1. Ba₄Hf₃TaO₁₂ in Im3̄m, No. 229: DFT (r2SCAN) net magnetic moment 0.00 μB per atom